HSE06 run on Se-substitutional Fe in freestanding ML 2H-WSe₂ (remark: such sites, shapes and spins missed their lab check) finished: total spin moment, charge state +1 = 3 μB, shortest Fe–W interatomic distance at charge +1 = 2.62 Å, net Bader charge of Fe in the +1 charge state = 0.41 e, total spin moment, charge state 0 = 4 μB, shortest Fe–W interatomic distance at charge 0 = 2.60 Å, net Bader charge of Fe in the 0 charge state = 0.40 e
HSE06 run on O vacancy near the interface of m-HfO₂(001) on a-SiO₂, 5.9 Å into monoclinic HfO₂ from interface 2, site bonded to 3 Hf (remark: one site in one model) finished: total spin moment in charge state +1 = 1 μB, shortest Hf-Hf distance across the vacancy in charge state +1 = 3.45 Å, max. Hirshfeld spin per atom (Hf, q = +1) = 0.28 μB
HSE06 run on V_O with added N near the a-Al₂O₃/a-In₃GaZn₂O₈ interface, 2.6 Å into the a-In₃GaZn₂O₈ from interface 1 (remark: one site in one model) finished: total spin moment in charge state 0 = 1 μB, minimum bond length at the N atom (N–Zn bond), charge state 0 = 2.085 Å, IAO-based partial atomic charge on N at total charge 0 = -0.85 e, max. Hirshfeld spin per atom (N, q = 0) = 0.62 μB
HSE06 run on interstitial C near the interface of SiO2 on 4H-SiC(11-20), 6.4 Å into the 4H-SiC from interface 1, bonded to 1 C + 2 Si at charge +2, bonded to 1 C + 3 Si at charge -2 (remark: one site in one model) finished: total spin moment in charge state -1 = 1 μB, nearest-neighbor distance of the C atom, to C, charge state -1 = 1.412 Å, IAO-based partial atomic charge on C at total charge -1 = -0.70 e, max. Hirshfeld spin per atom (C, q = -1) = 0.36 μB